- interstitial oxygen in amorphous InGaZnO4, at a site where it rests at charge 0 as a peroxide ion, with O bonded to Ga at 1.96 Å, Zn at 2.07 Å, In at 2.38 Å, and O bonded to Ga at 2.05 Å, Ga at 2.12 Å, In at 2.38 Å: DFT-HSE06 (remark: a learned potential made the glass; not checked against measurements, and a related check on crystals missed; a single hole may be bound too weakly; one site in one model; includes a lasting rearrangement of the glass) (-/0) thermodynamic transition level below the conduction band edge 0.67 eV, (2-/-) thermodynamic transition level below the conduction band edge 1.53 eV, (-/0) thermodynamic transition level above the valence band edge 1.99 eV, (2-/-) thermodynamic transition level above the valence band edge 1.12 eV